The step along [001] on the (110) surface of MoSi2 (C11b structure, unreconstructed, one layer high) was studied in LDA on rescaled PBEsol geometries (remark: the same calculation in r2SCAN+rVV10 missed its lab check), where its step formation energy per length (extrapolated to an isolated step from terraces 4.5 to 11.3 Å wide) equals 161.2 meV/Å.